Computed values

formula & space group & method & remark & enthalpy of formation [eV per atom] & experimental value \\
\hline
rhombohedral TiSnPtS6 & R3 & DFT (LDA) & doubtful: it includes the strain energy of another functional's geometry & -0.8 & - \\
C15 PuPt2 & - & PET-OMat-S (machine-learned potential) & - & -0.9 & formation enthalpy = -190 kJ/mol (298 K, Knudsen effusion mass spectrometry) \\
cubic MgTiNi4 & F-43m & DFT-r2SCAN & - & -0.3 & - \\
Nb6W & R-3 & PET-OMAD-S (machine-learned potential) & - & 0.0 & - \\
rhombohedral Al4Ti3C6 & R-3m & SevenNet-l3i5 (machine-learned potential) & - & -0.4 & - \\
monoclinic La2AlLuO6 & Pm & DFT-r2SCAN & doubtful: it includes the strain energy of another functional's geometry & -3.6 & - \\
trigonal YZrTaO6 & P-31c & DFT-PBEsol & - & -3.4 & - \\
Ir7In & Fm-3m & DFT-PBEsol & - & 0.0 & - \\
trigonal ordered InTe0.5Se0.5 & P-3m1 & DFT-r2SCAN & doubtful: it includes the strain energy of another functional's geometry & -0.6 & - \\
tetragonal UGeSe & I4/mmm & DFT-PBEsol & - & -0.8 & - \\
orthorhombic Pd3Pt9Al4 & Amm2 & SevenNet-l3i5 (machine-learned potential) & - & -0.7 & - \\
ZrRhAgSn & F-43m & MS1 & - & -0.5 & - \\
trigonal InGaAl2N4 & P3m1 & RPA@r²SCAN & doubtful: it includes the strain energy of another functional's geometry & -0.9 & - \\
tetragonal Au4Ga3Sb & I4/mmm & DFT-r2SCAN & - & -0.1 & - \\
cubic Ru2CoSi & F-43m & RPA@PBEsol & doubtful: it includes the strain energy of another functional's geometry & 0.1 & - \\
trigonal Sn3Zn3Se5Te & P3m1 & DFT-r2SCAN & - & -0.5 & - \\
monoclinic CaMg2S3 & C2/m & WC & doubtful: it includes the strain energy of another functional's geometry & -1.7 & - \\
C20F18 & C2 & PBEsol+D3(BJ) & doubtful: it includes the strain energy of another functional's geometry & -0.8 & - \\
monoclinic NbOCl2 & C2/m & r²SCAN+D3(BJ) & - & -2.1 & NbOCl2 (C2): formation enthalpy = -185 kcal/mol (298 K) \\
Ir8Li3ZnGe4 & I4/mmm & PET-OMAD-S (machine-learned potential) & - & -0.2 & - \\
Ru6Al5Pb & Cmmm & DFT-r2SCAN & - & -0.5 & - \\
Ba4Bi2S & I4/mmm & rSCAN & doubtful: it includes the strain energy of another functional's geometry & -1.4 & - \\
monoclinic AgZn2GaS2Se2 & Cm & DFT-HSE06 & - & -0.7 & - \\
rhombohedral Au3Sn4 & R-3m & DFT-HSE06 & - & 0.0 & - \\
Ti6Ge2Si & P-62m & AM05 & doubtful: it includes the strain energy of another functional's geometry & -0.7 & - \\
monoclinic SnMoS4 & P2/m & DFT (LDA) & - & -0.6 & - \\
YRh3B2 & P6/mmm & DFT-HSE06 & - & -0.9 & - \\
monoclinic Mg4CdZnS6 & P2/m & MACE-MPA-0 (machine-learned potential) & - & -1.1 & - \\
monoclinic BiSb3Se6 & C2/c & GAM & doubtful: it includes the strain energy of another functional's geometry & 0.2 & - \\
rhombohedral SnSi2C2 & R3m & DFT (LDA) & doubtful: it includes the strain energy of another functional's geometry & 0.3 & - \\
orthorhombic Cu2HgSnS4 & Aem2 & PET-OMat-S (machine-learned potential) & - & -0.2 & - \\
tetragonal RbGeTe2 & I4/mcm & DFT-HSE06 & doubtful: it includes the strain energy of another functional's geometry & -0.5 & - \\